First-principles data

Compound; Symmetry; Case; Theory; Remark; σn (direct multiphonon, 300 K, q = -1) [cm²]
wurtzite GaN; P63mc; Cu_Ga defect, total magnetic moment 1 μB for q = -1 and 0 μB for q = -2; r2SCAN + one-dimensional multiphonon theory with HSE06 coupling; "other routes probably dominate; such values missed their lab check badly, and real capture can be far faster"; 4.2e-20